First-principles data

With PBE, we obtain for SnAu2BaSe4 (I222) a density of 6.55 g/cm³, an energy above competing phases of -17 meV/atom and a cohesive energy of 3.43 eV/atom. Calculations on L21 InCu2Sc with r2SCAN yield a calculated band gap of 0.00 eV.